Simulation summary

Formula	System	Theory	Remark	Result
bilayer of GaSe-type GaInTe2 (Te-Ga-In-Te from the bottom) on GaSe-type GaInTe2 (Te-In-Ga-Te from the bottom) with its upper layer shifted 5/6 of the cell's long diagonal from AbbA AccA stacking	sites lettered from the bottom, anions in capitals, AbbA BaaB is at 1/3	r2SCAN+rVV10	not checked against measurements	E − E(AbbA BaaB) 59.16 meV per unit cell; distance from the top atomic plane of the lower layer to the bottom atomic plane of the upper layer 3.981 Å
bilayer of GaSe-type Ga2SSe (S-Ga-Ga-Se from the bottom) on GaSe midway between AbbA BaaB and AbbA CbbC stacking	stacking sequence read from the bottom up, capital letters denote anions, lattice-matched by strain	optB86b-vdW	not checked against measurements; sensitive to the choice of valence shells	E − E(AbbA BaaB) 12.92 meV per unit cell; distance from the top atomic plane of the lower layer to the bottom atomic plane of the upper layer 3.282 Å
bilayer of GaSe-type GaInS2 (S-Ga-In-S from the bottom) with its upper layer shifted 5/6 of the cell's long diagonal from AbbA AccA stacking	sites lettered from the bottom, anions in capitals, AbbA BaaB is at 1/3	r2SCAN+rVV10	not checked against measurements	E − E(AbbA BaaB) 46.70 meV per unit cell; distance from the top atomic plane of the lower layer to the bottom atomic plane of the upper layer 3.489 Å; potential step ΔV (upper minus lower vacuum) -771.3 mV
bilayer of GaSe-type Ga2SSe (Se-Ga-Ga-S from the bottom) on GaS midway between AbbA BaaB and AbbA CbbC stacking	stacking sequence read from the bottom up, capital letters denote anions, lattice-matched by strain	DFT (LDA)	not checked against measurements	E − E(AbbA BaaB) 14.10 meV per unit cell; distance from the top atomic plane of the lower layer to the bottom atomic plane of the upper layer 3.227 Å; potential step ΔV (upper minus lower vacuum) -204.5 mV